Computed values

compound  symmetry  system  functional  remark  result
W4Cr  R-3m  -  PW91  -  electronic density of states near the Fermi level (within about 0.2 eV) 0.557 states/eV per atom
rhombohedral Al₂O₆ScY  R32  -  AM05  -  E_form -3.38 eV/atom
cubic CuRu₃  Pm3̄m  -  DFT (LDA)  -  net magnetization 0.22 μB per atom
Ti  -  (0001)-cut slab, ~9 Å thick  DFT (r2SCAN)  -  electronic density of states near the Fermi level (within about 0.2 eV) 1.546 states/eV per atom
beta-AlLi  Fd3̄m  -  DFT-PBEsol  -  volume per atom 15.9 Å3/atom
BiBr₆In  -  freestanding sheet  DFT-PBEsol  -  ionization potential (IP) 7.07 eV
orthorhombic HO₂Y  Pmn2₁  -  DFT (LDA)  -  E_form -2.98 eV/atom
eta2-AlCu  -  silicon-for-aluminum substitution (Si_Al) (next to 5 Al and 6 Cu), 1 in every 15 substituted  DFT-PBE  -  energy of substitution 0.80 eV
Al3B5N8  Cm  S substituting for N (site 4 of 6), 1 in 16  DFT-PBEsol  doubtful  energy of substitution 5.43 eV
monoclinic Al₂B₃P₅  Cm  (010) slab, 5.1 Å thick layer  DFT-PBEsol  doubtful: the gap is so narrow that the bands may be crossed or inverted  calculated smallest valence-to-conduction band gap at the same k-point 0.370 eV
trigonal SiWZr  P31m  neutral antisite zirconium on the tungsten sublattice (Zr_W), 27-atom cell, μ_i = μ_i(pure element)  MACE-MPA-0 (machine-learned potential)  -  E_f -0.09 eV
CoMg2Zn2O5  Imm2  -  MACE-MPA-0 (machine-learned potential)  -  bulk modulus B 156 GPa
PbSiGe2  P-4m2  -  DFT-PBE  -  electronic density of states near the Fermi level (within about 0.4 eV) 0.097 states/eV per atom
rock-salt HfN  Fm-3m  (001) surface, 4.5 Å film  DFT-PBEsol  -  specific surface energy 1.75 J m-2
BaMg2Sb2  P-3m1  -  HSE06+D3(BJ)  -  calculated band gap E_g 1.41 eV
AlB2-type CaGa₂  -  (112̄0) slab, 6.5 Å thick layer  DFT-PBE  -  electronic density of states near the Fermi level (within about 0.2 eV) 1.031 states/eV per atom
monoclinic AlGa₂NP₂  Cm  (010) slab, 7.3 Å thick layer  PBE0@PBE  -  calculated smallest valence-to-conduction band gap at the same k-point 3.297 eV
NbC  F-43m  neutral C vacancy, 32-atom cell, Nb-rich  SevenNet-0 (machine-learned potential)  -  E_f 0.34 eV
orthorhombic CN₂Nb₃  Amm2  (010) slab, 13.7 Å thick layer  DFT (r2SCAN)  -  E_vac − E_F 4.26 eV
trigonal MgO₂Zn  P3m1  nitrogen-for-oxygen substitution (N_O) (site 7 of 8), doped with 4.17% nitrogen  DFT (LDA)  doubtful  total spin moment per cell 0.362 μB; max. atomic spin moment m_s 0.142 μB
monoclinic S₄Se₂W₃  Cm  -  rev-vdW-DF2  -  unit-cell parameter a 12.78 Å; length of lattice vector b 3.216 Å; c-axis length 9.761 Å; mass density 8.194 g cm⁻³; average nearest-neighbor distance ⟨d_NN⟩ 2.444 Å; conventional unit-cell parameter β 122.2 degrees
Ga2AlAs3  P3m1  -  DFT-PBE  -  calculated smallest valence-to-conduction band gap at the same k-point 0.521 eV
tetragonal AgCuIn₄  I422  -  DFT-PBE  -  electronic density of states near the Fermi level (within about 0.4 eV) 0.382 states/eV per atom
α-HgNa  -  (001) slab, 8.0 Å thick layer  PBEsol+D3(BJ)  -  E_vac − E_F 3.02 eV